DFT results

At the r2SCAN level, the Sc-Au-Cd compound Sc2Au4Cd3 in P-3m1 shows a calculated E_g of 0.00 eV.

According to RPA@r2SCAN, zinc-blende strontium oxide in F-43m has a ΔE_f of -2.80 eV/atom. Experiment gives SrO (Fm-3m) a formation enthalpy of -589.1 kJ/mol (298 K).

At the r2SCAN level, ordered Ba0.25Sr0.75S in P4/mmm (remark: doubtful) shows an electron effective mass m* of 0.44 m₀.

According to PBEsol, the iridium palladium silicide IrPd5Si3 in I-4m2 has an electronic DOS in a window of about ±0.2 eV centered on the Fermi energy of 0.321 states/eV per atom, a Voigt–Reuss–Hill shear modulus of 62.74 GPa, a VRH Young's modulus of 170.1 GPa, an elastic modulus C11 of 285.2 GPa, an elastic modulus C12 of 170.2 GPa and an elastic modulus C13 of 135.3 GPa.

At the PET-OMat-S (machine-learned potential) level, the V-Ru compound V6Ru7 in R-3m (ε_[0001] = -1.5%, uniaxial) shows a volume of 13.6 Å³/atom.

According to LDA, InAl4N2As3 in I-4m2 has a ΔE_f of -0.55 eV/atom.

According to PBEsol, Ti2FeCo2 in Immm has a volume of 12.7 Å³/atom.

At the HSE06+D3 level, Ge2H2Cl4 in P21/c shows a mean first-shell distance at the Ge site of 1.518 Å.

At the PET-OMat-S (machine-learned potential) level, the Sc-Co-Mn compound Sc3CoMn2 in P4/mmm (remark: without LO-TO splitting) shows a maximum zone-center phonon frequency (no LO-TO splitting) of 245 1/cm.

At the WC level, the manganese nickel phosphide MnNi5P in P4/mmm shows a magnetic moment per atom of 0.60 μ_B/atom.

At the r2SCAN level, the cadmium lead telluride Cd4PbTe5 in R-3m shows a volume of 29.3 Å³/atom.

According to EAM (force field), MoNiAg2Al6 in Amm2 (remark: doubtful: it relaxed to a cell whose proportions differ from the given one's by over 8%) has a volume of 16.8 Å³/atom.

At the HSE06 level, HgCd4S3Se2 in Imm2 shows a calculated E_g of 1.44 eV.

At the PBE0 level, Hg6S4SeTe in P3m1 shows a calculated E_g of 0.77 eV.

At the HSE06 level, the Ta-Co-Ni compound TaCo2Ni in I-4m2 (+1.5% [100]/[001] shear strain) shows a calculated E_g of 0.00 eV.

According to PBEsol, tetragonal TaRu (at a pressure of 4 GPa) has an electronic DOS in a window of about ±0.2 eV centered on the Fermi energy of 0.980 states/eV per atom and an average v_F of 5.024 10⁵ m/s.